Compound & Method & Remark & Thermochemical threshold E$_{th}$(0 K) [eV] \\
\hline
the gas-phase ion-pair formation e⁻ + IrH → Ir⁺ + H⁻ + e⁻ & PBE0-D3(BJ)//ωB97X-D3(BJ) & not checked against measurements; includes a large, rough spin-orbit shift; a ground state's spin is unsure & 11.24 \\
the gas-phase dissociative electron attachment e⁻ + IrMeF → IrF⁻ + CH3 & r2SCAN-D4//ωB97X-D3(BJ) & not checked against measurements; a ground state's spin is unsure & 0.99 \\
the gas-phase dissociative ionization e⁻ + ZrHF → ZrF⁺ + H + 2 e⁻ & PBE0-D3(BJ)//ωB97X-D3(BJ) & not checked against measurements & 9.68 \\
gas-phase ion-pair formation e⁻ + AlCl(OSiMe3) → AlCl⁻ + OSiMe3⁺ (rearranged) + e⁻ & CCSD(T)//ωB97X-D3(BJ) & not checked against measurements & 9.60 \\